[r2SCAN+rVV10] Pd(100) [Fm-3m] on a Ba₂ZrS₄(001) [I4/mmm] substrate: shortest interatomic distance across the interface = 2.25 Å, interface dipole barrier = 1.89 eV
[r2SCAN+rVV10] RhSi(100) [P2₁3] on a Bi₂Se₃O₁₀(110) [C2/c] substrate: shortest interatomic distance across the interface = 1.74 Å, interface dipole barrier = 0.284 eV
[r2SCAN+rVV10] ScPt₃(100) [Pm-3m] on a CaS(100) [Fm-3m] substrate, coincidence cell 2: shortest interatomic distance across the interface = 2.43 Å, interface dipole barrier = 2.06 eV
[r2SCAN+rVV10] PtAl(111) [P2₁3] on a SrZnO₂(001) [Pnma] substrate: shortest interatomic distance across the interface = 1.76 Å, interface dipole barrier = 1.37 eV